a-In–Ga–Zn–O with cation ratio In:Ga:Zn = 4:1:1, O atom (bonded to 3 In and 1 Ga; 3.85 Å from the defect) at an O vacancy holding two H (charge +2; as one H on metal and a hydroxyl; the missing O was bonded to 3 In; nearest metals In at 2.1 Å, In at 2.1 Å, In at 2.2 Å, In at 3.0 Å and In at 3.5 Å)
functional: LAK on r2SCAN geometries
remark: such values missed their lab check; a learned potential made the glass; the structure isn't a minimum in HSE06
electric quadrupole coupling constant C_Q of the O-17 nucleus: -1.93 MHz